First-principles data

Crystal & Symmetry & Functional & Formation energy [eV per atom] \\
\hline
La3Ni2Zn2 & C2/m & DFT-r2SCAN & -0.32 \\
I$_6$InTi$_2$ & #5 & r2SCAN+U+rVV10 & -0.82 \\